Computed values

formula, space group, case, theory, remark, result
monoclinic Mg₂Si₂PSbAs₂, No. 5, "+3% biaxial strain in (001), no Poisson relaxation", DFT (r2SCAN), doubtful, mean electronic relative permittivity 9.494; long-wavelength refractive index (mean over directions) 3.081
monoclinic PbGe₂Cl₆, No. 12, -, DFT (r2SCAN), -, mean electronic relative permittivity 3.094; long-wavelength refractive index (mean over directions) 1.759
Ca3SbBrCl2, P4/mmm, -, DFT (r2SCAN), -, mean electronic relative permittivity 4.267; long-wavelength refractive index (mean over directions) 2.066
monoclinic Ge₂SeS₂, No. 9, -, DFT-PBEsol, doubtful: a reported test of magnetic order or of stability may not show what is said of it, mean electronic relative permittivity 6.679
K4H3Br, Pmmm, -, DFT (r2SCAN), -, mean electronic relative permittivity 2.528; long-wavelength refractive index (mean over directions) 1.590
rhombohedral cesium bisulfide, No. 160, -, DFT-PBEsol, -, mean electronic relative permittivity 2.974; long-wavelength refractive index (mean over directions) 1.725; birefringence (extraordinary less ordinary index) -0.094
Ca4PSbBr2, P2/m, on the lattice of Ca4PAsBr2, DFT (r2SCAN), doubtful, mean electronic relative permittivity 5.837; long-wavelength refractive index (mean over directions) 2.416
orthorhombic CsBeCl₃, No. 36, -, DFT (r2SCAN), -, mean electronic relative permittivity 2.482; long-wavelength refractive index (mean over directions) 1.575
tetragonal Al₃P₂As, No. 119, -, HLE16, -, mean electronic relative permittivity 6.973; long-wavelength refractive index (mean over directions) 2.641
kesterite Ag₂ZnGeS₄, No. 82, at the lattice parameters of Ag₂ZnSiS₄, DFT-PBEsol, doubtful, mean electronic relative permittivity 8.026; long-wavelength refractive index (mean over directions) 2.833
orthorhombic Rb₄AuI₃, No. 65, at 4 GPa, DFT-PBEsol, -, mean electronic relative permittivity 3.541; long-wavelength refractive index (mean over directions) 1.882
Mg2SSe, I-42d, -, r2SCAN+D3(BJ)-ATM, -, mean electronic relative permittivity 4.015; long-wavelength refractive index (mean over directions) 2.004; birefringence (extraordinary less ordinary index) 0.001